DFT results

Crystal  Space group  System  Method  Result
U2Ir2In  P4/mbm  -  PBEsol+SOC  DOS within ~0.4 eV of E_F 1.916 states/eV per atom; maximum local spin moment 0.419 μB; largest absolute orbital contribution to an atom's magnetic moment 0.718 μB
LaYZnAl  F-43m  neutral aluminum on the yttrium site, 32 atoms/cell  sX-LDA  DOS within ~0.4 eV of E_F 0.656 states/eV per atom
ZrTi2SnSe8  C2/m  -  HSE12s  DOS within ~0.4 eV of E_F 0.115 states/eV per atom
A15 Nb3Al  -  -  rSCAN  DOS within ~0.4 eV of E_F 1.223 states/eV per atom
CaLaY2Ru  P4/mmm  -  HSE06  DOS within ~0.4 eV of E_F 0.788 states/eV per atom
TiMnRuAl  F-43m  Mo substituting for Mn, 1 in 8  r²SCAN  DOS within ~0.4 eV of E_F 0.652 states/eV per atom; near-E_F spin polarization -28.36 %; maximum local spin moment 3.628 μB
ZrNi3Ge2  P63/mmc  -  OFR2  DOS within ~0.4 eV of E_F 0.634 states/eV per atom
Y3GaO  Cmcm  cadmium dopant on a gallium site, site fraction 1/6  r²SCAN  DOS within ~0.4 eV of E_F 0.662 states/eV per atom